Task: estimate the harmonic transition-state theory on optB88-vdW//rev-vdW-DF2 result for the dissociation step *RhCl(CO)₂ → *RhCl(CO) + *CO on Al/Rh(211) with 5.6 Al atoms per nm² already on the surface (1.07 nm² of surface per periodic cell) (remark: the same calculation in rev-vdW-DF2 missed its lab check on clean surfaces' barriers; a ligand is bound by another atom than usual; an adsorbed state may be short-lived; it may split as it lands; may be too fast, as any rise to the separated fragments isn't counted).
Answer: log10(k_f/s⁻¹) at 200 °C 12.3, log10(k_f/s⁻¹) at 300 °C 12.3 and log10(k_f/s⁻¹) at 400 °C 12.4

Q: What does harmonic transition-state theory on optB88-vdW//rev-vdW-DF2 give for splitting of Mo(CH₂CHCH₂)(CO)₂* into co-products Mo(CH₂CHCH₂)(CO)* and CO* on the (111) face of molybdenum (remark: the same calculation in rev-vdW-DF2 missed its lab check on barriers)?
A: The log10(k_f/s⁻¹) at 200 °C is 12.1, the log10(k_f/s⁻¹) at 300 °C is 12.3 and the log10(k_f/s⁻¹) at 400 °C is 12.4.

Task: estimate the harmonic transition-state theory on rev-vdW-DF2 result for the N₂H₄* → 2 NH₂* reaction on the (111) facet of Ir carrying 1.2 EtCp ligands per nm² (1.61 nm² of surface per periodic cell) (remark: this method missed its lab check on clean surfaces' barriers).
Answer: log10(k_f/s⁻¹) at 200 °C 9.2, log10(k_f/s⁻¹) at 300 °C 9.7, log10(k_f/s⁻¹) at 400 °C 10.0 and log10(k_rev/s⁻¹) at 300 °C, per site at unit coverages 1.0

Q: What does harmonic transition-state theory on rev-vdW-DF2 give for the reaction RuCp2* → Ru(Cp)* + (Cp)* on Ru(0001) precovered with 3.8 CO per nm² (1.59 nm² of surface per periodic cell) (remark: this method missed its lab check on clean surfaces' barriers; the saddle is mainly another motion than the bond's breaking; may be too fast, as any rise to the separated fragments isn't counted)?
A: The log10(k_f/s⁻¹) at 200 °C is -0.9, the log10(k_f/s⁻¹) at 300 °C is 1.5 and the log10(k_f/s⁻¹) at 400 °C is 3.1.